First-principles data

## HfTa2Nb2N5 (I4mm), I4mm chemical order, 40% hetero-pairs
GGA-PBEsol results
density of states within about 0.4 eV of the Fermi level: 0.345 states/eV per atom